{"formula": "Ca₃LaFe₄C₄", "sg": "#107", "case": "ε_biax = -1.5% in the (100) plane", "xc": "HSE06", "atomic volume [Å³ per atom]": 15.9}